Computed values

Compound & Space group & Case & Theory & Absorption coefficient at 248 nm on HSE06's bands [per μm] & Electronic permittivity by independent particles on HSE06's bands \\
\hline
CuTe2Y & P3m1 & wavelength: 248 & HSE06 with independent particles & 90.92 & 9.20 \\